Relaxed structures from a DFT study of these cases:
- an O vacancy with added 2 H near the interface of amorphous Al2O3 on monolayer WSe2
- an O vacancy near the interface of amorphous Al2O3 on monolayer WSe2

They can include metastable forms and reference structures, such as a clean host or a free molecule. Learned potentials proposed many of the starting structures, and made any amorphous part.

A periodic cell (Al64H10O99Se32W16, charge +1, net moment 1 μB), relaxed in r2SCAN+rVV10:
221
Lattice="13.1978 0 0 0 11.4296 0 0 0 19.3007" pbc="T T T"
Se 1.407 1.399 1.536
Se 4.697 1.413 1.507
Se 8.003 1.424 1.52
Se 3.044 4.254 1.517
Se 6.356 4.256 1.532
Se 1.399 7.11 1.515
Se 4.709 7.102 1.498
Se 8.011 7.1 1.504
Se 11.293 7.109 1.511
Se 3.05 9.977 1.491
Se 6.349 9.981 1.484
Se 9.649 9.991 1.513
Se 12.953 9.99 1.49
Se 11.271 1.392 1.581
Se 9.63 4.262 1.594
Se 12.934 4.259 1.556
W 3.06 0.443 3.178
W 12.947 0.444 3.19
W 6.35 0.46 3.162
W 9.629 0.472 3.208
W 1.406 3.305 3.204
W 4.693 3.31 3.189
W 7.987 3.302 3.228
W 11.288 3.3 3.232
W 3.065 6.158 3.177
W 6.356 6.168 3.185
W 9.652 6.178 3.203
W 12.935 6.171 3.191
W 1.403 9.033 3.162
W 4.701 9.018 3.152
W 7.985 9.012 3.154
W 11.323 9.013 3.158
Se 4.704 1.397 4.845
Se 1.408 7.125 4.818
Se 4.708 7.127 4.836
Se 3.059 9.964 4.832
Se 6.344 9.988 4.804
Se 9.658 9.957 4.778
Se 12.95 9.965 4.84
Se 1.41 1.388 4.853
Se 7.976 1.396 4.886
Se 11.28 1.402 4.891
Se 3.051 4.262 4.864
Se 6.329 4.273 4.867
Se 9.643 4.257 4.895
Se 12.956 4.267 4.877
Se 7.992 7.131 4.857
Se 11.304 7.136 4.859
H 9.372 9.869 6.85
H 1.16 7.677 7.02
H 1.302 11.427 7.19
H 9.118 6.002 7.443
H 6.864 8.207 7.687
O 6.429 9.075 7.807
O 9.088 9.886 7.791
Al 10.367 2.107 7.923
O 1.054 10.804 7.887
O 11.842 0.943 7.983
O 1.243 2.316 8.023
O 9.201 5.228 8.018
O 1.054 7.816 7.986
H 8.941 0.898 8.07
O 11.807 6.295 8.08
O 3.847 7.288 8.124
O 6.793 3.131 8.237
O 6.547 5.922 8.163
O 11.753 9.179 8.219
O 11.581 3.449 8.329
O 6.498 0.342 8.406
O 4.07 1.764 8.419
Al 7.526 10.365 8.466
Al 12.863 2.268 8.632
O 4.073 4.543 8.588
Al 4.804 8.731 8.573
O 3.909 10.223 8.561
Al 5.104 3.149 8.746
Al 7.608 4.699 8.707
Al 10.896 5.036 8.717
Al 12.569 7.67 8.672
Al 12.543 10.773 8.68
Al 7.767 1.782 8.917
Al 5.03 6.124 8.912
Al 4.805 0.266 9.019
Al 2.349 7.263 9.05
Al 10.254 9.588 9.148
Al 2.43 1.929 9.163
O 9.242 2.93 9.239
Al 2.068 10.246 9.342
O 1.962 5.769 9.84
O 5.548 7.834 9.851
O 11.152 10.912 9.903
O 9.709 8.157 9.961
O 0.403 9.967 9.987
O 2.472 0.384 10.076
O 8.184 10.26 10.113
Al 3.253 4.573 10.244
O 2.629 8.612 10.191
O 12.936 1.692 10.333
O 12.961 7.341 10.431
O 2.285 3.086 10.528
O 5.216 3.111 10.531
O 7.582 4.593 10.538
O 10.455 5.261 10.475
O 7.536 1.491 10.623
O 4.704 5.655 10.662
O 4.906 0.406 10.751
Al 9.208 3.873 10.803
Al 0.676 5.893 11.14
Al 11.708 0.605 11.249
Al 8.397 8.765 11.216
O 13.011 4.316 11.293
Al 10.536 7.115 11.296
Al 12.929 9.162 11.435
Al 8.37 0.101 11.511
Al 5.581 7.513 11.542
Al 5.951 1.627 11.57
Al 0.706 2.661 11.618
Al 5.867 4.507 11.569
Al 3.313 0.45 11.711
O 9.993 0.818 11.776
O 11.282 8.685 11.91
O 8.882 7.21 11.959
Al 2.794 8.539 12
O 6.72 8.785 12.02
O 10.162 3.328 12.155
Al 11.482 4.522 12.241
O 12.463 10.735 12.309
O 1.795 6.03 12.445
O 3.401 10.206 12.436
O 1.102 8.716 12.54
O 8.897 9.936 12.513
O 6.873 0.267 12.602
O 1.655 0.893 12.582
O 6.307 6.152 12.569
O 11.439 6.266 12.644
O 4.181 7.607 12.613
O 12.315 1.721 12.733
O 6.451 3.123 12.672
O 4.124 1.721 12.811
O 4.338 4.58 13.025
O 1.567 3.329 13.131
Al 7.947 6.582 13.248
Al 10.611 9.821 13.2
Al 10.354 1.748 13.343
Al 0.108 0.378 13.556
Al 2.394 4.973 13.732
O 8.615 5.078 13.656
Al 7.105 9.517 13.661
Al 4.824 6.249 13.783
Al 2.539 1.818 13.941
O 8.527 2.067 13.872
Al 7.749 3.647 13.946
O 11.972 4.109 13.881
Al 5.01 3.045 13.958
O 10.606 11.343 14.145
Al 7.31 0.853 14.199
Al 3.739 10.227 14.172
Al 11.577 6.89 14.312
Al 0.966 8.822 14.295
O 7.674 7.927 14.361
Al 0.252 3.413 14.458
O 10.73 8.497 14.46
O 5.382 9.806 14.631
O 3.371 6.038 14.808
O 2.673 8.938 14.844
O 0.292 10.398 14.753
O 7.741 10.722 14.836
O 3.124 0.308 14.889
O 0.748 1.717 14.905
O 6.306 4.09 14.919
O 13.194 7.491 14.944
O 5.916 1.611 14.968
O 3.462 3.045 14.979
O 10.781 2.162 15.066
O 1.188 4.793 15.075
Al 10.99 3.913 15.417
O 5.663 6.766 15.406
O 10.932 5.795 15.547
Al 10.455 0.491 15.84
O 9.272 4.008 16.127
Al 7.368 7.464 16.103
Al 10.361 8.766 16.205
O 12.615 3.466 16.282
Al 4.217 6.268 16.321
Al 5.574 9.984 16.429
O 8.779 1.037 16.518
O 12.072 0.381 16.625
Al 6.427 4.519 16.614
O 9.191 7.536 16.569
O 9.736 10.307 16.611
Al 0.011 10.418 16.592
Al 8.045 10.747 16.599
Al 3.028 0.363 16.669
Al 5.888 1.598 16.747
Al 0.13 1.711 16.719
Al 3.428 3.325 16.745
Al 9.46 5.771 16.745
Al 2.837 8.795 16.665
Al 0.696 4.678 16.761
Al 13.189 7.648 16.783
O 6.976 9.042 16.843
O 7.548 5.817 16.927
O 11.965 8.914 16.934
O 4.641 4.644 17.016
O 1.158 9.005 17.021
O 3.875 10.224 16.959
O 1.333 0.337 17.117
O 6.398 11.412 17.127
O 4.134 1.715 17.19
Al 8.784 2.649 17.157
O 6.955 2.93 17.325
O 3.583 7.446 17.344
O 1.822 3.453 17.365
O 0.206 6.132 17.523
O 10.343 5.408 18.232
O 10.082 2.708 18.338
H 11.25 5.74 18.25
O 12.691 2.083 18.449
H 11.689 2.246 18.418
H 10.282 3.672 18.451
H 13.086 2.832 18.923

A periodic cell (Al64H10O99Se32W16, charge +1, net moment 1 μB), relaxed in r2SCAN+rVV10:
221
Lattice="13.1978 0 0 0 11.4296 0 0 0 19.3007" pbc="T T T"
Se 1.178 1.214 1.535
Se 4.459 1.219 1.508
Se 7.779 1.234 1.47
Se 2.804 4.073 1.523
Se 6.113 4.068 1.518
Se 1.16 6.926 1.54
Se 4.482 6.911 1.464
Se 7.778 6.905 1.503
Se 11.077 6.942 1.508
Se 2.807 9.791 1.504
Se 6.101 9.794 1.484
Se 9.422 9.79 1.517
Se 12.715 9.809 1.517
Se 11.056 1.21 1.568
Se 9.394 4.087 1.579
Se 12.706 4.092 1.581
W 4.458 8.792 3.144
W 7.741 8.816 3.145
W 2.811 0.27 3.182
W 6.148 0.295 3.153
W 9.377 0.287 3.183
W 12.737 0.276 3.212
W 1.173 3.106 3.212
W 4.458 3.121 3.181
W 7.738 3.089 3.199
W 11.05 3.118 3.223
W 2.868 5.988 3.177
W 6.102 5.98 3.174
W 9.448 6.015 3.204
W 12.679 5.998 3.215
W 11.089 8.813 3.182
W 1.161 8.851 3.18
Se 4.478 1.21 4.836
Se 6.099 4.079 4.85
Se 1.186 6.931 4.821
Se 7.751 6.938 4.842
Se 2.839 9.781 4.819
Se 6.094 9.799 4.785
Se 9.4 9.771 4.766
Se 1.189 1.216 4.881
Se 7.753 1.21 4.885
Se 11.033 1.207 4.873
Se 2.825 4.08 4.86
Se 9.387 4.077 4.864
Se 12.717 4.073 4.877
Se 4.492 6.933 4.857
Se 11.07 6.955 4.907
Se 12.716 9.791 4.862
H 9.393 9.927 6.826
H 1.824 10.526 6.906
H 1.105 7.369 6.998
H 9.38 6.046 7.41
O 12.427 0.633 7.753
H 7.028 8.163 7.799
O 6.628 9.064 7.835
O 9.261 10.153 7.787
O 1.448 10.36 7.782
O 1.453 2.444 7.995
O 9.278 5.292 7.997
O 1.005 7.513 7.969
H 9.188 1.281 8.128
O 3.934 7.358 8.131
O 6.66 6.051 8.224
O 6.928 3.284 8.31
O 11.863 8.984 8.336
O 6.689 0.421 8.392
Al 10.825 1.17 8.357
O 4.247 1.829 8.426
O 11.869 5.789 8.399
Al 12.929 10.462 8.404
Al 13.089 2.171 8.536
O 11.436 2.882 8.471
Al 4.958 8.771 8.539
Al 7.631 10.417 8.486
O 4.191 4.621 8.609
O 4.118 10.281 8.62
Al 12.549 7.307 8.706
Al 5.24 3.24 8.768
Al 10.699 4.589 8.929
Al 7.75 4.863 8.852
Al 5.022 0.344 9.012
Al 5.127 6.199 8.951
Al 2.412 7.261 9.017
Al 2.605 1.983 9.146
Al 8.027 2.156 9.101
Al 10.364 9.606 9.13
Al 2.297 10.245 9.387
O 9.17 3.501 9.567
O 11.06 11.228 9.59
O 2.069 5.795 9.884
O 5.617 7.911 9.877
O 9.724 8.211 9.93
O 0.517 10.059 9.95
O 2.574 0.429 10.047
O 8.261 10.33 10.134
O 2.678 8.612 10.189
O 13.092 1.71 10.283
Al 3.371 4.607 10.259
O 2.407 3.114 10.533
O 13.031 7.354 10.46
O 5.267 3.211 10.564
O 7.643 1.57 10.67
O 7.467 4.904 10.681
O 10.471 5.375 10.684
O 4.746 5.763 10.712
O 5.011 0.494 10.751
Al 11.865 0.695 11.219
Al 0.777 5.923 11.161
Al 8.453 8.831 11.21
Al 9.064 4.296 11.315
O 13.113 4.351 11.283
Al 10.633 7.175 11.3
Al 13.035 9.197 11.378
Al 8.446 0.162 11.533
Al 6.024 1.712 11.611
Al 0.828 2.709 11.588
Al 5.89 4.598 11.648
Al 5.607 7.547 11.555
Al 3.414 0.508 11.695
O 10.127 0.82 11.722
O 11.334 8.817 11.794
O 9.001 7.327 12.008
Al 2.845 8.559 12.003
O 6.789 8.803 12.031
O 10.314 3.348 12.191
Al 11.588 4.598 12.216
O 12.588 10.8 12.217
O 3.463 10.247 12.408
O 1.862 6.114 12.487
O 1.157 8.764 12.534
O 8.949 9.994 12.525
O 6.937 0.312 12.609
O 1.762 0.948 12.566
O 12.44 1.774 12.697
O 6.51 3.173 12.71
O 6.315 6.248 12.662
O 11.585 6.371 12.661
O 4.232 7.685 12.659
O 4.217 1.767 12.819
O 1.674 3.386 13.119
O 4.399 4.654 13.065
O 8.62 4.99 13.144
Al 7.982 6.629 13.181
Al 10.667 9.88 13.165
Al 10.453 1.809 13.282
Al 0.215 0.424 13.521
Al 2.486 5.03 13.741
Al 7.167 9.54 13.66
O 8.618 2.082 13.8
Al 4.876 6.348 13.842
Al 2.645 1.869 13.931
O 12.097 4.192 13.864
Al 5.121 3.114 13.972
Al 7.944 3.694 14.104
Al 3.806 10.261 14.15
O 10.71 11.395 14.103
Al 7.398 0.894 14.201
Al 11.67 6.951 14.317
Al 1.031 8.862 14.293
Al 0.359 3.458 14.434
O 7.74 7.915 14.369
O 10.816 8.56 14.427
O 5.445 9.834 14.628
O 0.359 10.445 14.72
O 3.426 6.106 14.844
O 2.733 8.989 14.847
O 7.798 10.741 14.824
O 3.212 0.346 14.882
O 0.84 1.768 14.889
O 6.428 4.217 14.919
O 6.027 1.7 14.981
O 10.855 2.216 15.021
O 3.563 3.089 14.987
O 0.07 7.537 14.967
O 1.287 4.824 15.088
Al 11.081 3.95 15.35
O 10.912 5.819 15.469
O 5.698 6.852 15.493
Al 10.531 0.551 15.793
O 9.158 4.04 15.799
Al 7.413 7.528 16.119
Al 10.429 8.843 16.178
O 12.665 3.519 16.261
O 8.803 1.093 16.396
Al 4.241 6.323 16.373
Al 5.637 10.036 16.427
O 12.146 0.446 16.579
Al 6.461 4.596 16.63
O 9.26 7.609 16.551
O 9.806 10.385 16.589
Al 0.076 10.484 16.568
Al 8.107 10.796 16.582
Al 3.096 0.402 16.663
Al 0.218 1.777 16.719
Al 3.475 3.355 16.748
Al 9.487 5.845 16.671
Al 2.889 8.85 16.675
Al 5.946 1.649 16.755
Al 0.747 4.711 16.757
Al 0.058 7.711 16.807
O 7.048 9.107 16.845
O 7.627 5.869 16.914
O 12.023 8.972 16.914
Al 8.801 2.71 17.006
O 4.681 4.688 17.029
O 1.211 9.073 17.02
O 3.943 10.264 16.964
O 6.463 0.035 17.117
O 1.4 0.382 17.1
O 4.197 1.754 17.192
O 7.008 2.999 17.305
O 1.847 3.438 17.337
O 3.568 7.482 17.386
O 0.218 6.163 17.499
O 10.134 2.776 18.113
O 10.353 5.352 18.111
H 11.26 5.683 18.174
H 11.699 2.255 18.347
H 10.314 3.729 18.328
O 12.694 2.095 18.429
H 13.046 2.82 18.971

A periodic cell (Al64H10O99Se32W16), relaxed in r2SCAN+rVV10:
221
Lattice="13.1978 0 0 0 11.4296 0 0 0 19.3007" pbc="T T T"
Se 1.895 1.159 1.5
Se 5.2 1.16 1.502
Se 8.503 1.174 1.529
Se 3.545 4.002 1.528
Se 1.891 6.846 1.517
Se 5.209 6.844 1.509
Se 8.508 6.852 1.534
Se 11.78 6.855 1.536
Se 0.241 9.717 1.486
Se 3.548 9.718 1.492
Se 6.848 9.727 1.496
Se 10.137 9.736 1.531
Se 11.739 1.135 1.594
Se 0.234 4.015 1.584
Se 6.87 4.003 1.555
Se 10.141 4.007 1.624
W 0.262 0.185 3.152
W 3.546 0.197 3.162
W 6.849 0.212 3.159
W 10.103 0.212 3.236
W 1.903 3.04 3.205
W 5.196 3.049 3.194
W 0.236 5.927 3.21
W 3.557 5.91 3.187
W 6.851 5.918 3.206
W 10.147 5.923 3.226
W 1.897 8.767 3.157
W 5.195 8.761 3.159
W 8.48 8.768 3.178
W 11.808 8.765 3.177
W 8.499 3.033 3.263
W 11.784 3.05 3.262
Se 5.193 1.137 4.845
Se 1.905 6.878 4.841
Se 0.254 9.718 4.827
Se 3.549 9.719 4.823
Se 6.832 9.743 4.816
Se 10.146 9.7 4.832
Se 1.902 1.126 4.851
Se 8.497 1.149 4.948
Se 11.776 1.141 4.881
Se 0.269 4.016 4.892
Se 3.55 4.004 4.863
Se 6.824 4.017 4.884
Se 5.197 6.877 4.855
Se 8.486 6.885 4.875
Se 11.802 6.885 4.883
Se 10.143 3.981 4.957
H 9.305 9.948 6.859
H 0.979 7.638 7.011
H 1.311 11.189 7.115
Al 10.604 1.849 7.201
H 9.093 6.143 7.376
O 11.965 0.777 7.843
O 9.032 10.089 7.788
H 6.767 8.053 7.871
O 6.401 8.971 7.858
O 1.052 10.642 7.866
O 1.125 2.356 8.037
O 9.056 5.382 7.964
O 0.852 7.666 7.975
O 3.736 7.325 8.116
H 9.074 1.331 8.217
O 11.318 3.216 8.235
O 6.456 6.064 8.238
O 6.322 0.236 8.316
O 6.786 3.267 8.344
O 11.645 6.003 8.333
O 11.661 9.068 8.252
O 4.003 1.815 8.427
Al 4.723 8.762 8.549
Al 7.404 10.371 8.466
Al 12.736 2.209 8.63
O 4.018 4.569 8.584
O 3.805 10.236 8.604
Al 12.528 10.659 8.642
Al 12.368 7.477 8.687
Al 5.077 3.179 8.771
Al 10.54 4.772 8.867
Al 7.564 4.881 8.855
Al 4.732 0.291 9.006
Al 4.914 6.173 8.958
Al 2.224 7.279 9.02
Al 2.347 1.966 9.138
Al 8.033 2.236 9.117
Al 10.174 9.629 9.133
Al 2.022 10.26 9.374
O 9.04 3.64 9.567
O 1.827 5.789 9.819
O 5.359 7.9 9.907
O 11.113 10.931 9.854
O 9.596 8.225 9.968
O 0.346 10.025 10.02
O 2.373 0.43 10.069
O 8.097 10.321 10.117
Al 3.121 4.598 10.188
O 2.485 8.603 10.198
O 12.823 1.736 10.338
O 2.183 3.114 10.518
O 12.821 7.384 10.466
O 7.473 1.566 10.607
O 5.112 3.167 10.557
O 7.269 4.925 10.688
O 10.333 5.446 10.68
O 4.492 5.708 10.693
O 4.809 0.478 10.752
Al 0.571 5.947 11.135
Al 11.618 0.641 11.207
Al 8.324 8.845 11.214
Al 8.914 4.387 11.293
O 12.923 4.37 11.294
Al 10.493 7.205 11.325
Al 12.826 9.222 11.431
Al 8.28 0.171 11.49
Al 5.872 1.703 11.537
Al 0.604 2.71 11.61
Al 5.667 4.603 11.613
Al 5.436 7.628 11.587
Al 3.216 0.518 11.699
O 9.918 0.858 11.751
O 11.173 8.784 11.918
O 8.832 7.331 12.015
Al 2.646 8.567 11.999
O 6.64 8.843 12.029
O 10.117 3.398 12.195
Al 11.41 4.622 12.236
O 12.364 10.803 12.312
O 1.694 6.13 12.441
O 3.269 10.259 12.419
O 8.788 10.01 12.54
O 6.782 0.342 12.582
O 1.55 0.962 12.58
O 6.122 6.281 12.637
O 0.972 8.78 12.568
O 12.233 1.792 12.74
O 6.318 3.173 12.688
O 11.41 6.375 12.705
O 4.046 7.711 12.669
O 4 1.784 12.827
O 1.482 3.406 13.122
O 4.224 4.66 13.066
O 8.423 5.016 13.144
Al 7.792 6.654 13.177
Al 10.521 9.916 13.204
Al 10.287 1.851 13.297
Al 0.008 0.449 13.546
Al 2.297 5.058 13.718
Al 7.049 9.571 13.651
O 8.438 2.12 13.832
Al 4.696 6.358 13.829
Al 2.444 1.882 13.936
Al 7.654 3.683 13.95
O 11.903 4.201 13.883
Al 4.905 3.103 13.95
O 10.517 0.001 14.146
Al 3.635 10.281 14.15
Al 7.221 0.914 14.182
Al 11.503 7.001 14.343
Al 0.863 8.906 14.317
Al 0.174 3.49 14.443
O 7.58 7.942 14.369
O 10.65 8.605 14.487
O 5.283 9.872 14.619
O 3.25 6.12 14.837
O 0.192 10.483 14.766
O 7.636 10.778 14.831
O 3.033 0.364 14.888
O 0.666 1.801 14.908
O 6.247 4.227 14.895
O 2.567 9.015 14.869
O 5.844 1.71 14.966
O 3.375 3.1 14.992
O 13.106 7.583 14.997
O 10.676 2.253 15.056
O 1.101 4.869 15.07
Al 10.908 3.994 15.386
O 10.793 5.877 15.524
O 5.532 6.871 15.464
Al 10.36 0.59 15.827
O 9.077 4.12 15.925
Al 7.253 7.555 16.119
Al 10.267 8.872 16.228
O 12.517 3.558 16.272
O 8.645 1.125 16.436
Al 4.084 6.347 16.357
Al 5.474 10.07 16.411
O 11.978 0.48 16.623
Al 6.316 4.619 16.6
O 9.09 7.639 16.579
O 9.637 10.413 16.633
Al 13.114 10.517 16.604
Al 7.943 10.834 16.591
Al 2.936 0.435 16.665
Al 5.791 1.681 16.744
Al 0.047 1.805 16.709
Al 3.33 3.393 16.748
Al 9.338 5.87 16.709
Al 2.734 8.879 16.689
Al 0.6 4.763 16.753
Al 13.099 7.748 16.83
O 6.875 9.133 16.841
O 7.45 5.907 16.917
Al 8.668 2.751 17.026
O 4.54 4.718 17.015
O 11.865 9.007 16.968
O 3.784 10.298 16.972
O 6.298 0.065 17.117
O 1.242 0.424 17.115
O 1.059 9.108 17.055
O 4.042 1.786 17.196
O 6.855 3.027 17.288
O 1.725 3.536 17.36
O 3.434 7.512 17.383
O 0.104 6.21 17.527
O 9.989 2.791 18.163
O 10.168 5.43 18.19
H 11.059 5.786 18.293
O 12.634 2.194 18.429
H 11.638 2.342 18.405
H 10.163 3.746 18.36
H 13.041 2.916 18.941

A periodic cell (Al64H10O99Se32W16, charge +4), relaxed in r2SCAN+rVV10:
221
Lattice="13.1978 0 0 0 11.4296 0 0 0 19.3007" pbc="T T T"
Se 1.229 1.185 1.545
Se 4.528 1.197 1.5
Se 7.849 1.197 1.528
Se 2.877 4.036 1.515
Se 6.191 4.044 1.52
Se 1.227 6.904 1.53
Se 4.544 6.884 1.484
Se 7.854 6.894 1.516
Se 2.872 9.767 1.495
Se 6.193 9.759 1.48
Se 9.495 9.762 1.533
Se 12.768 9.775 1.54
Se 11.116 1.177 1.586
Se 9.479 4.055 1.575
Se 12.772 4.071 1.593
Se 11.132 6.917 1.556
W 4.539 8.795 3.138
W 2.888 0.243 3.178
W 6.173 0.237 3.156
W 9.472 0.222 3.218
W 12.787 0.238 3.226
W 1.246 3.09 3.215
W 4.532 3.097 3.183
W 7.825 3.1 3.209
W 11.122 3.093 3.236
W 2.906 5.941 3.171
W 6.188 5.954 3.178
W 9.486 5.96 3.219
W 12.776 5.966 3.223
W 1.235 8.819 3.18
W 7.832 8.805 3.174
W 11.132 8.811 3.221
Se 4.537 1.188 4.84
Se 1.266 6.907 4.818
Se 4.546 6.909 4.829
Se 2.912 9.757 4.81
Se 6.16 9.765 4.794
Se 1.255 1.185 4.873
Se 7.801 1.183 4.853
Se 11.117 1.182 4.891
Se 9.468 4.045 4.884
Se 12.793 4.047 4.891
Se 2.896 4.05 4.864
Se 6.166 4.059 4.857
Se 7.818 6.915 4.857
Se 11.132 6.91 4.898
Se 9.46 9.74 4.873
Se 12.797 9.758 4.878
H 8.795 0.513 6.927
H 2.113 10.12 6.945
H 1.208 7.14 6.972
H 6.347 0.395 7.238
H 9.613 5.73 7.363
H 7.174 8.232 7.651
O 6.749 9.112 7.722
O 9.159 0.153 7.766
O 12.447 0.279 7.776
O 1.639 10.043 7.79
O 1.073 7.257 7.941
O 1.392 2.172 7.987
O 9.349 5.082 8.031
O 6.629 6.166 8.019
O 6.507 0.186 8.173
O 3.983 7.369 8.153
Al 13.108 10.132 8.222
Al 10.785 0.797 8.253
O 11.387 2.536 8.305
O 6.987 3.311 8.32
O 11.938 8.744 8.262
O 4.268 1.707 8.446
O 4.269 4.574 8.45
O 11.922 5.523 8.444
Al 5.126 8.737 8.491
Al 13.041 1.851 8.553
Al 7.681 5.007 8.591
Al 7.874 10.35 8.567
Al 5.247 3.155 8.664
Al 12.64 7.047 8.703
O 4.145 10.142 8.74
Al 5.125 6.161 8.847
Al 10.784 4.269 8.921
Al 2.464 7.147 9.045
Al 4.973 0.213 9.143
Al 2.587 1.821 9.123
O 9 8.988 9.188
Al 10.667 9.376 9.389
Al 2.351 10.058 9.488
O 10.928 11.123 9.675
Al 7.881 2.815 9.756
O 9.528 3.261 9.83
O 5.826 7.91 9.835
O 2.224 5.615 9.87
O 0.506 9.948 9.907
O 2.56 0.295 10.063
Al 3.526 4.412 10.161
O 2.664 8.428 10.289
O 7.605 10.599 10.277
O 13.013 1.621 10.355
O 0.103 7.196 10.393
O 2.409 2.994 10.473
O 5.105 3.291 10.479
O 7.567 4.587 10.487
O 4.796 5.777 10.605
O 10.552 5.346 10.719
O 7.405 1.613 10.783
O 11.218 8.473 10.787
O 4.964 0.432 10.85
Al 8.158 9.031 11.002
Al 0.959 5.807 11.107
Al 11.709 0.574 11.241
Al 12.965 9.002 11.233
O 0.003 4.321 11.339
Al 9.218 4.32 11.409
Al 10.535 6.989 11.358
Al 0.907 2.638 11.549
O 8.836 7.399 11.547
Al 5.535 7.571 11.491
Al 8.34 0.23 11.56
Al 5.814 4.589 11.636
Al 3.341 0.396 11.728
O 9.999 0.947 11.743
Al 5.891 1.599 11.839
Al 2.647 8.164 12.112
O 6.695 8.819 12.103
O 12.063 10.404 12.148
Al 11.71 4.646 12.283
O 9.053 10.001 12.255
O 10.416 3.453 12.381
O 3.304 10.176 12.449
O 6.326 6.237 12.53
O 1.973 6.308 12.46
O 0.98 8.75 12.544
O 1.698 1.02 12.574
O 6.407 3.199 12.663
O 11.535 6.478 12.718
O 4.253 7.672 12.687
O 6.938 0.305 12.788
O 12.317 1.544 12.774
O 4.205 1.718 12.819
O 4.393 4.707 13.043
O 8.625 5.157 13.027
Al 7.945 6.821 12.969
O 1.737 3.46 13.113
Al 10.568 10.098 13.195
Al 10.422 1.854 13.329
Al 0.276 0.596 13.715
Al 2.579 5.107 13.733
Al 6.955 9.63 13.698
O 8.594 2.246 13.759
Al 4.954 6.386 13.833
Al 2.724 1.93 13.925
O 12.221 4.28 13.911
Al 5.202 3.201 14.039
O 10.467 0.089 14.184
Al 8.069 3.885 14.154
Al 3.701 10.248 14.152
O 7.749 7.972 14.283
O 10.786 8.693 14.346
Al 0.921 8.959 14.287
Al 7.535 0.973 14.369
Al 11.631 7.065 14.374
Al 0.477 3.582 14.487
O 5.35 9.858 14.672
O 0.29 10.55 14.733
O 3.494 6.181 14.823
O 7.797 10.701 14.837
O 3.158 0.379 14.883
O 0.876 1.88 14.923
O 6.479 4.332 14.883
O 2.614 9.012 14.877
O 6.053 1.777 15.009
O 3.615 3.149 14.988
O 0.012 7.627 15.013
O 10.845 2.318 15.074
O 1.387 4.941 15.116
Al 11.15 4.032 15.37
O 10.911 5.882 15.472
O 5.741 6.91 15.471
O 9.135 4.138 15.745
Al 10.485 0.675 15.862
Al 7.428 7.585 16.053
O 8.645 1.181 16.215
Al 10.391 8.998 16.153
O 12.721 3.623 16.289
Al 4.269 6.409 16.361
O 9.277 7.705 16.49
Al 5.571 10.057 16.474
O 12.132 0.557 16.581
Al 6.473 4.686 16.619
Al 0.045 10.58 16.623
Al 8.041 10.79 16.593
Al 3.073 0.462 16.672
Al 9.49 5.937 16.672
Al 2.822 8.903 16.704
O 9.769 10.52 16.692
Al 5.933 1.697 16.776
Al 0.229 1.886 16.772
Al 3.496 3.424 16.758
Al 0.799 4.825 16.789
O 7.014 9.134 16.833
Al 8.743 2.78 16.925
O 7.649 5.953 16.906
Al 0.012 7.809 16.852
O 11.98 9.087 16.892
O 4.698 4.767 17.01
O 3.882 10.315 16.987
O 6.423 0.063 17.134
O 1.376 0.466 17.117
O 1.159 9.166 17.095
O 4.183 1.809 17.198
O 6.985 3.079 17.295
O 1.866 3.512 17.347
O 3.573 7.553 17.374
O 0.215 6.258 17.524
O 10.072 2.732 18.034
O 10.337 5.338 18.079
H 11.234 5.676 18.204
H 10.273 3.675 18.276
H 11.685 2.249 18.366
O 12.68 2.16 18.462
H 12.974 2.912 19.009
